DFT results

Within r2SCAN+rVV10//rev-vdW-DF2, gaseous ZnC10H23NO in the saturated vapor over solid Zn2(C8H18NO)2(Et)2 (C8H18NO has SMILES CC(CN(C)C)C(C)(C)[O-]) (P21/c molecular crystal with 2 formula units in the primitive unit cell) (remark: the same calculation in rev-vdW-DF2 missed its lab check on differences between like compounds; melting and decomposition are ignored) is found to have a mole fraction (at the temperature where the vapor pressure is 1 Torr) of 0.00029.

Within r2SCAN meta-GGA, RuAl in Pm-3m (sheared along [1-11] on (110), cell otherwise free to relax) (remark: past the first instability in r2SCAN) is found to have a strain energy (at 21% shear strain) of 175.6 meV/atom, a strain energy (at 24.5% shear strain) of 230.1 meV/atom and a strain energy (at 28% shear strain) of 285.8 meV/atom.

Within LAK on r2SCAN geometries, an O atom (bonded to 3 In; 3.45 Å from the defect) at an O vacancy (charge 0; the missing O was bonded to 4 In; nearest metals In at 1.9 Å, In at 2.0 Å, In at 2.6 Å, In at 2.6 Å and In at 3.6 Å) in a-In–Ga–Zn–O with cation ratio In:Ga:Zn = 3:1:1 (remark: such values missed their lab check; a learned potential made the glass) is found to have a quadrupole coupling C_Q of ¹⁷O of 4.20 MHz.

Within HSE06+rVV10 on r2SCAN+rVV10 geometries, lone In adatom on a suspended h-BN sheet, one layer thick, with a tetravacancy of one N and its three neighbours, its 6 edge atoms replaced by O (as-landed position, N_sheet = 68 with PBC) is found to have a highest filled level relative to the vacuum (on the atom's side) of -2.64 eV and a lowest empty level relative to the vacuum (on the atom's side) of -1.67 eV.

gaseous SiCl3(NHtBu) was studied in PBE0-D3(BJ), where its Si-Cl distance (centre to ligand) equals 2.047 Å, its Si-N distance (centre to ligand) equals 1.680 Å, its intrinsic atomic orbital charge on the central Si equals 1.23 e and its Bader charge on the central Si equals 3.02 e.

The reaction O-H* + HfCp2Me2 → O-Hf(C5H5)2Me* + CH4 (HfCp2Me2 = bis(cyclopentadienyl)dimethylhafnium) at a full inhibitor layer of butanethiol (bound by BuSH + OH* → C4H9S* + H2O; 3.3 per nm²), less one molecule per cell, on amorphous HfO2 with 6.7 OH/nm² (in-plane cell area 1.19 nm², pressure of the gas 10 Pa) was studied in transition-state theory on HSE06-D3(BJ)//r2SCAN+rVV10 (remark: not checked against measurements; one patch of a glass that a learned potential made; with estimated vibrations), where its Arrhenius activation energy of desorption of the gaseous product (250 °C) equals 0.02 eV and its log10 of the rate constant of desorption of the gaseous product in s⁻¹ (250 °C) equals 12.8.

dissociative electron capture by SnCl3(OH) in the gas phase giving SnCl3 + OH⁻ was studied in CCSD(T)//ωB97X-D3(BJ) (remark: not checked against measurements), where its thermochemical threshold energy at 0 K equals 1.94 eV.

polar orthorhombic (Pca21) ZrO2 with Mg on 6.25% of the cation sites and compensating vacancies on 3.12% of the O sites ((111) film at 0% biaxial strain, one quasi-random Zr30Mg2O62 cell, single domain, axis 1 the long one and 3 along the polarization as counted from fluorite) was studied in GGA-PBEsol (remark: not checked against measurements), where its elastic constant C44 equals 62 GPa, its elastic constant C55 equals 65 GPa and its elastic constant C66 equals 88 GPa.

a pair of neutral Kr and Ta atoms in vacuum (lowest-lying electronic state obtained) was studied in scalar-relativistic r2SCAN, where its highest occupied orbital energy (1.4 Å apart) equals -3.38 eV, its highest occupied orbital energy (1.5 Å apart) equals -3.38 eV, its highest occupied orbital energy (1.6 Å apart) equals -3.43 eV, its highest occupied orbital energy (1.8 Å apart) equals -3.61 eV, its highest occupied orbital energy (2 Å apart) equals -3.79 eV and its highest occupied orbital energy (2.2 Å apart) equals -2.93 eV.

monoclinic (P21/c) HfO2 with Pb on 6.25% of the cation sites and compensating vacancies on 3.12% of the O sites (stress-free, one quasi-random Hf30Pb2O62 cell) was studied in HSE06 on r2SCAN+rVV10 geometries (remark: not checked against measurements), where its highest filled level relative to the polar Pca21 phase's (aligned at the anions) equals -0.05 eV and its lowest empty level relative to the polar Pca21 phase's (aligned at the anions) equals 0.04 eV.

Within r2SCAN meta-GGA, 1/2[1-10](111) slip in Pd in Fm-3m (remark: not checked against measurements) is found to have a unstable stacking fault energy (relaxed only along the normal) of 467 mJ/m², a fraction of the slip at the energy's maximum (relaxed only along the normal) of 0.5 and a greatest restoring stress (relaxed only along the normal) of 5.98 GPa.

Within optB88-vdW//rev-vdW-DF2, cyclic CH(SiCl)CHCHCHCH adsorbed on the Si-terminated (10-11) surface of hexagonal MoSi2 (remark: the same calculation in rev-vdW-DF2 missed its lab check) is found to have a formation energy (against HCl(g), SiH4(g), CH4(g) and H2(g)) of 3.33 eV.

Within r2SCAN meta-GGA, F_C at a 90° C-core Shockley partial on the (0001) basal plane of SiC in P63mc (4H polytype, Burgers vector 1/3⟨1-100⟩, line along ⟨11-20⟩, glide plane (0001), core structure: glide set, with the double-period reconstruction, one defect per 12.3 Å of line) (remark: this method missed its lab check in Si) is found to have a binding energy to the dislocation (positive if they attract, charge +1) of 3.74 eV, a binding energy to the dislocation (positive if they attract, charge 0) of 4.02 eV and a binding energy to the dislocation (positive if they attract, charge -1) of 4.55 eV.

An O atom (bonded to 4 Zn; 2.61 Å from the defect) at an O vacancy holding one H (charge -1; as H on metal; the missing O was bonded to 2 Ga and 1 Zn; nearest metals Ga at 1.7 Å, Zn at 1.8 Å, Ga at 2.5 Å, Zn at 3.1 Å and Zn at 3.3 Å) in amorphous gallium zinc oxide with an atomic Ga:Zn ratio of 1:5 was studied in HSE06 on r2SCAN geometries (remark: such values missed their lab check; a learned potential made the glass; metals trap two of the electrons, and in HSE06 such forms are almost never as stable as charge +1; the sign means little, as η is near 1), where its quadrupole coupling C_Q of ¹⁷O equals -1.74 MHz.

Within r2SCAN+rVV10, ZrO2, tetragonal, S.G. P42/nmc, cation sites 3.12% Ca and 3.12% Mo (zero external stress, random alloy modelled by one Zr30CaMoO64 SQS) (remark: not checked against measurements) is found to have a mean optical permittivity of 5.11.

Within ωB97M-V without VV10//ωB97X-D3(BJ), gaseous CrF (name: chromium monofluoride) is found to have a dipole moment of 4.27 D.

Within RPBE//rev-vdW-DF2, the reaction Ta(NH3)Cl2* → TaCl2* + NH3* on N-terminated ε-TaN(10-11) (remark: the barrier may be too low, as DFT didn't follow the whole path) is found to have an activation barrier from the adsorbed reactant of 0.48 eV.

Within r2SCAN meta-GGA, an O atom (bonded to 1 Ga and 2 Zn; to 1 Ga and 3 Zn without the defect; 1.59 Å from the defect) at interstitial H (charge +1; as a hydroxyl; nearest metals Zn at 2.5 Å, In at 2.5 Å, Ga at 2.6 Å, Zn at 2.7 Å and Zn at 3.0 Å) in a-In–Ga–Zn–O with cation ratio In:Ga:Zn = 5:1:6 (remark: such values missed their lab check; a learned potential made the glass; includes a lasting rearrangement of the glass) is found to have a quadrupole coupling C_Q of ¹⁷O of 2.58 MHz and a field-gradient asymmetry η of 0.71.

Within PBEsol on HSE06 geometries, a pair made of a substitutional B atom and a Mn interstitial in c-Si (charge 0, spin 2, about Cs symmetry, nucleus: Mn with 1 B at 2.25 Å and 9 Si at 2.41 to 2.81 Å, part of the defect and with the most spin) (remark: transition-metal guests' couplings missed their lab check; the orbital term is left out, and may be large) is found to have an isotropic ⁵⁵Mn hyperfine coupling a of -77.9 MHz and an axial ⁵⁵Mn hyperfine coupling b (A∥ = a + 2b) of -9.12 MHz.

Within DLPNO-CCSD(T)/CBS//B3LYP-D4 plus ωB97M-V/SMD solvation, the reaction of SiF3-NHSiH3 (Si3N4 cluster model) with two HF in water to break the Si–N bond (explicit solvation by 3 extra waters, 1 molar etchant in preassociated form, associative channel) (remark: this method missed its lab check; in ωB97M-V/SMD it lies below a neighboring minimum, so is no barrier from that side) is found to have a Gibbs energy of the second transition state relative to the separated reactants (H transfer, 25 °C) of 13.8 kJ/mol.

Within RPBE on r2SCAN geometries, Cu migration by the interstitial mechanism in V2N in P-31m (remark: not checked against measurements) is found to have a migration barrier (within the (001) plane) of 1.20 eV, a migration barrier (in all three dimensions) of 2.13 eV and a solution energy at the highest saddle (against bulk Cu) of 5.92 eV.

Within ωB97M-V/C-PCM//B3LYP-D4, the aqueous-phase reaction between SiF(OSiH3)3 and H3PO4 giving Si(OSiH3)3(OP(O)(OH)2) and HF (in pure water, 1 M undissociated molecules, continuum solvation only) (remark: checked against only a few measurements) is found to have a Gibbs energy of reaction at 25 °C of 41.1 kJ/mol.

Pt on Si's site in PtSi in Pnma was studied in r2SCAN + dilute-defect thermodynamics (remark: not checked against measurements; the crystal distorts easily, so it may depend on the cell), where its effective formation energy at low temperature (stoichiometric crystal) equals 1.64 eV.

Within r2SCAN+rVV10 on rev-vdW-DF2 geometries, an ordered monolayer of the thiol C11H24S (R-SH → RS* + ½ H2, R = undecyl) on bare TiN(100) (4.48 molecules per nm², 2 per cell) (remark: not checked against measurements) is found to have a reaction energy per molecule (from the uncoated surface and the gas, negative if favourable) of -2.22 eV and a work function of the uncoated surface of 2.78 eV.

Within HSE06 on r2SCAN geometries, an O atom (bonded to 3 In at 2.09 to 2.14 Å) in amorphous InGaZnO4 with a low mass density of 4.75 g cm⁻³ (defect-free, melt-quenched sample 8) (remark: such values missed their lab check; a learned potential made the glass) is found to have a quadrupole coupling C_Q of ¹⁷O of 5.83 MHz.

The reaction Ba(acac)2* → Ba vacancy + Ba(acac)2(g) at a top Ba atom (originally bonded to 7 F) on BaF2(111) (1.48 nm² cell) was studied in rev-vdW-DF2//r2SCAN+rVV10 (remark: not checked against measurements), where its desorption energy of the etch product equals 4.53 eV.

Within r2SCAN+rVV10//rev-vdW-DF2, tmm ligand loss from Ru(tmm)(CO)3* to give Ru(CO)3* and tmm* on Ru(10-15) (tmm: trimethylenemethane) (remark: this method puts whole depositions too far uphill) is found to have a reaction energy (each species adsorbed separately) of -0.87 eV.

Within PBE0-D3(BJ)/SMD//B3LYP-D4, Ge–Si bond cleavage in GeH2(OH)-SiH3 (a cluster model of SiGe) by HF in aqueous solution (reactants plus 3 explicit H2O, etchant conc. 1 M, direct non-adduct route) (remark: this method missed its lab check) is found to have a Gibbs energy of the reactant complex relative to the separated reactants (25 °C) of 12.0 kJ/mol, a Gibbs energy of the transition state relative to the separated reactants (Ge-F forms, Ge-Si breaks and 4 H transfers, 25 °C) of 146.4 kJ/mol and a Gibbs energy of the product complex relative to the separated reactants (25 °C) of -0.3 kJ/mol.

The removal of one surface atom as MgF2(g) on initially bare MgO(100), after replacing 11.4 O per nm² by 2 F each (surface area of 1.41 nm² per cell) was studied in RPBE//r2SCAN+rVV10 (remark: not checked against measurements; a rebuilt layer, which a real surface needn't reach; an upper bound; the slab may be too thin), where its removal energy (at the easiest site found, with any ligands taken from the surface) equals 4.27 eV.

Within r2SCAN+rVV10//rev-vdW-DF2, the reaction Ti(CH3)Cl3* + AlCl3* → Ti(CH3)Cl2* + AlCl4* on Al-terminated γ-TiAl(110) (remark: the same calculation in rev-vdW-DF2 missed its lab check; the slab's lower magnetic state isn't used; further bonds break past the saddle; the top lies below the separated reactants or products) is found to have an activation barrier from the separately adsorbed reactants of 0.79 eV.

Within rev-vdW-DF2, the reaction AlH(acac)* → Al(acac)* + H* on Al/Rh-terminated RhAl(110) (acac: acetylacetonate) (remark: this method puts whole depositions too far uphill) is found to have a reaction energy (each species adsorbed separately) of -0.04 eV.

Within r2SCAN on PBEsol geometries, chemical (antisite) disorder in Ru2Al3 in I4/mmm (long-range atomic order 0.75, ordered limit 1, random limit 0) (remark: run without spin, though such a defect may be magnetic) is found to have a density of states at the Fermi level of 0.40 states/(eV atom) and an energy above the perfect crystal of 0.195 eV/atom.